Crystal; Symmetry; Functional; Density [g/cm³]; Energy above competing phases [meV/atom]; Cohesive energy [eV/atom]
HgTiO3; R3c; DFT-r2SCAN; 8.54; 72; 4.80